Simulation summary

## MgTaRuCo (F-43m)
PBEsol+SOC results
electronic DOS in a window of about ±0.4 eV centered on the Fermi energy: 0.323 states/eV per atom

## AlGaMn (Amm2, No. 38)
HSE results
electronic DOS in a window of about ±0.4 eV centered on the Fermi energy: 0.354 states/eV per atom
spin polarisation near the Fermi level: -20.03 %
maximum spin magnetic moment on a single atom: 3.789 μ_B

## V₁₅ScTa₈ (R3̄m, No. 166)
HSEsol results
electronic DOS in a window of about ±0.4 eV centered on the Fermi energy: 0.988 states/eV per atom

## InZnSc₆ (P4/mmm, No. 123), mercury-for-zinc substitution, substitution level 1/4
GGA-PBEsol results
electronic DOS in a window of about ±0.4 eV centered on the Fermi energy: 1.380 states/eV per atom

## TaHfSSe₃ (P3m1, No. 156), neutral sulfur monovacancy, supercell size: 24 atoms
HSE06+D3(BJ) results
electronic DOS in a window of about ±0.4 eV centered on the Fermi energy: 0.154 states/eV per atom

## In₂Au₄Pd (Cmmm, No. 65), neutral indium-on-gold antisite (site 2 of 2), supercell size: 28 atoms
r2SCAN+SOC results
electronic DOS in a window of about ±0.4 eV centered on the Fermi energy: 0.360 states/eV per atom

## Y3CuO (Cmcm)
r²SCAN results
electronic DOS in a window of about ±0.4 eV centered on the Fermi energy: 0.736 states/eV per atom

## TiMoMn4 (F-43m), Nb substituting for Ti, 1 in 4
GGA-PBEsol results
electronic DOS in a window of about ±0.4 eV centered on the Fermi energy: 1.425 states/eV per atom

## AlInHf₄N₂ (Amm2, No. 38)
GGA-PBEsol results
electronic DOS in a window of about ±0.4 eV centered on the Fermi energy: 0.337 states/eV per atom

## Mo₂TiSi₂C₅ (R3m, No. 160), neutral silicon monovacancy (site 1 of 2), supercell size: 40 atoms
HSEsol results
electronic DOS in a window of about ±0.4 eV centered on the Fermi energy: 0.301 states/eV per atom

## In₅Ti₂ (P4/mbm, No. 127)
WC results
electronic DOS in a window of about ±0.4 eV centered on the Fermi energy: 0.680 states/eV per atom

## MoW₂NbS₈ (Pmm2, No. 25), neutral niobium self-interstitial, supercell size: 24 atoms
MS-B86bl results
remark: doubtful: the cells may differ in a second way, such as a distortion that only some of them made, so their differences needn't come from the stated change
electronic DOS in a window of about ±0.4 eV centered on the Fermi energy: 0.257 states/eV per atom

## VTi₃C₂N₂ (P4/mmm, No. 123), neutral vanadium monovacancy, supercell size: 32 atoms
TM results
electronic DOS in a window of about ±0.4 eV centered on the Fermi energy: 0.377 states/eV per atom

## BaPtP2 (P2/m), neutral Pt-on-P antisite, 32-atom cell
r2SCAN+SOC results
electronic DOS in a window of about ±0.4 eV centered on the Fermi energy: 0.180 states/eV per atom

## CuGaAl (P4/nmm)
HSE results
electronic DOS in a window of about ±0.4 eV centered on the Fermi energy: 0.235 states/eV per atom

## Co₃TaTi₂ (P4/mmm, No. 123), magnesium-for-titanium substitution, substitution level 1/8
r²SCAN results
remark: doubtful: it relaxed to a cell whose proportions differ from the given one's by over 8%
electronic DOS in a window of about ±0.4 eV centered on the Fermi energy: 0.542 states/eV per atom
spin polarisation near the Fermi level: 68.78 %
total spin moment per cell: 13.46 μ_B
maximum spin magnetic moment on a single atom: 1.517 μ_B

## AlFe₈Ti₃ (P3m1, No. 156), manganese-for-titanium substitution (next to 1 Al, 12 Fe and 3 Ti), substitution level 1/9
r²SCAN results
remark: doubtful
electronic DOS in a window of about ±0.4 eV centered on the Fermi energy: 0.556 states/eV per atom
spin polarisation near the Fermi level: -9.27 %
total spin moment per cell: 46.83 μ_B
maximum spin magnetic moment on a single atom: 3.651 μ_B

## Ir₃Mn (I4/mmm, No. 139), neutral boron interstitial, supercell size: 32 atoms
GGA-PBEsol results
electronic DOS in a window of about ±0.4 eV centered on the Fermi energy: 0.894 states/eV per atom
spin polarisation near the Fermi level: -1.20 %
total spin moment per cell: 0.452 μ_B
maximum spin magnetic moment on a single atom: 2.336 μ_B

## Ga₆Ni₆Hf (C2/m, No. 12)
GGA-PBEsol results
electronic DOS in a window of about ±0.4 eV centered on the Fermi energy: 0.595 states/eV per atom

## AlZnTi₂ (P4/mmm, No. 123)
vdW-DF2 results
electronic DOS in a window of about ±0.4 eV centered on the Fermi energy: 0.949 states/eV per atom

## NbO-type molybdenum mononitride, carbon-for-nitrogen substitution, substitution level 1/12
HSE results
electronic DOS in a window of about ±0.4 eV centered on the Fermi energy: 0.282 states/eV per atom

## MoWV₆ (Amm2, No. 38)
r²SCAN results
electronic DOS in a window of about ±0.4 eV centered on the Fermi energy: 1.234 states/eV per atom

## TaW3Se8 (Imm2), As substituting for Se (site 4 of 4), 1 in 16
vdW-DF2 results
electronic DOS in a window of about ±0.4 eV centered on the Fermi energy: 0.307 states/eV per atom

## lanthanum iron garnet (Fe₅La₃O₁₂)
GGA-PBEsol results
electronic DOS in a window of about ±0.4 eV centered on the Fermi energy: 0.428 states/eV per atom
spin polarisation near the Fermi level: -90.53 %
maximum spin magnetic moment on a single atom: 3.351 μ_B

## Ga₃Pt₂Rh₁₀La₆As₉ (P2, No. 3), long dopant–dopant distance
optB88-vdW results
electronic DOS in a window of about ±0.4 eV centered on the Fermi energy: 0.678 states/eV per atom

## In₅Rh₂ (C2/m, No. 12), neutral indium monovacancy (12-fold site), supercell size: 28 atoms
r²SCAN results
electronic DOS in a window of about ±0.4 eV centered on the Fermi energy: 0.293 states/eV per atom

## Ca4MgAg (P4/mmm)
GAM results
electronic DOS in a window of about ±0.4 eV centered on the Fermi energy: 0.891 states/eV per atom

## NiHf₆Se₂ (P31m, No. 157)
TM results
electronic DOS in a window of about ±0.4 eV centered on the Fermi energy: 0.609 states/eV per atom

## Sc4AgZn2In (R-3m), Ga substituting for Zn, 1 in 8
TM results
electronic DOS in a window of about ±0.4 eV centered on the Fermi energy: 0.818 states/eV per atom

## Pd₆BaSi₄ (P6̄m2, No. 187), indium-for-silicon substitution (8-fold site), substitution level 1/12
optB88-vdW results
electronic DOS in a window of about ±0.4 eV centered on the Fermi energy: 0.411 states/eV per atom

## Heusler-type trimanganese silicide, beryllium-for-manganese substitution (next to 8 Mn), substitution level 1/24
r²SCAN results
remark: doubtful: the cells may be in different spin or electronic states, so their differences needn't come from the stated change
electronic DOS in a window of about ±0.4 eV centered on the Fermi energy: 0.612 states/eV per atom
spin polarisation near the Fermi level: -7.74 %
total spin moment per cell: 25.03 μ_B
maximum spin magnetic moment on a single atom: 2.637 μ_B

## Ir₃Ti₅ (P4/mmm, No. 123), magnesium-for-titanium substitution (site 3 of 3), substitution level 1/20
revTPSS results
electronic DOS in a window of about ±0.4 eV centered on the Fermi energy: 0.782 states/eV per atom